First-principles data

α-cristobalite SiO2(101) with single silanols (one OH per surface Si) at 4.9 per nm², reaction O-Co(iPr-amd)* + H2O → O-Co(OH)* + HiPr-amd (co-reactant's ligand exchange; following O-H* + Co(iPr-amd)2 → O-Co(iPr-amd)* + HiPr-amd; the grafted Co is bonded to one O and one OH of the surface; iPr-amd = N,N'-diisopropylacetamidinato), surface supercell of 1.63 nm² / rev-vdW-DF2//r2SCAN+rVV10 (remark: r2SCAN+rVV10 missed its lab check on barriers; a lower path may exist; the reference surface isn't in its lowest form; the reference surface relaxed to a lower form) / activation barrier (from the adsorbed state) 0.32 eV / transition-state energy (relative to the separated reactants) -0.43 eV / reverse barrier (from the adsorbed products) 0.39 eV / overall barrier (largest rise from any state to a later one, desorption included) 1.56 eV